Calculated properties

1. 4H-SiC in P63mc, B on Si's site next to interstitial O, 4H polytype, charge 0, spin 1/2, on the hexagonal site of Si, about C1 symmetry, nucleus: C with 1 O at 1.44 Å and 3 Si at 1.86 to 1.88 Å, 3.62 Å from the atom with the most spin: r2SCAN on HSE06 geometries (remark: in a test radical the isotropic part was over 25% off the all-electron value) ¹³C isotropic hyperfine parameter a_iso 14.5 MHz, dipolar ¹³C hyperfine coupling constant T (A∥ = a_iso + 2T) 3.64 MHz
2. cubic diamond (C), Cu_C center, charge -1, spin 1, about C2v symmetry, nucleus: C with 4 C at 1.54 to 1.56 Å, 2.86 Å from the atom with the most spin, mean of 2 alike: r2SCAN on HSE06 geometries (remark: in a test radical the isotropic part was over 25% off the all-electron value) ¹³C isotropic hyperfine parameter a_iso 5.83 MHz, dipolar ¹³C hyperfine coupling constant T (A∥ = a_iso + 2T) 0.62 MHz